At the DD-r2SCAN level, the Mg interstitial ($\mathrm{Mg_{i}}$) in elemental silicon (lowest-energy structure taken separately for each charge) (remark: unreliable, as a carrier is only weakly bound) shows an isotropic principal value of the elastic dipole (positive if it expands the crystal) (charge 0) of 6.2 eV.
According to RPBE ΔSCF on r2SCAN+rVV10 geometries, an N atom (in C4H12N2Si; bonded to 2 C and Si, and to Ru of the surface) of reacted SiH2(NMe2)2 (split into C4H12N2Si (on O and Ru) and 2 × H (on Ru)) on Ru(0001) with a quarter monolayer of atomic oxygen adsorbed at hcp hollows in a (2×2) arrangement (at a coverage of 0.99/nm²) (remark: its lab check passed, but had no case like this; other products may be lower) has a core-level N 1s binding energy (from the Fermi level, calibrated to one measured line) of 398.72 eV.
According to r²SCAN, substitutional Zn ($\mathrm{Zn_{C}}$) in cubic diamond (carbon) (defect charge of -2) has an on-site force constant of Zn (in any direction) of 37.9 eV/Å².
According to PBEsol + dilute-defect thermodynamics with r2SCAN vibrations, an Al monovacancy ($\mathrm{V_{Al}}$) in monoclinic Mo$_{3}$Al$_{8}$ [C2/m, #12] (monoclinic cell with β = 101°, site of point symmetry m and multiplicity 4, lowest such form identified) (remark: the same calculation in r2SCAN missed its lab check on diffusion in compounds) has a log10 of the equilibrium concentration per lattice site at 400 °C (stoichiometric crystal) of -15.4, a log10 of the equilibrium concentration per lattice site at 400 °C (0.2 at.% excess Al) of -18.0 and a log10 of the equilibrium concentration per lattice site at 400 °C (0.2 at.% excess Mo) of -12.8.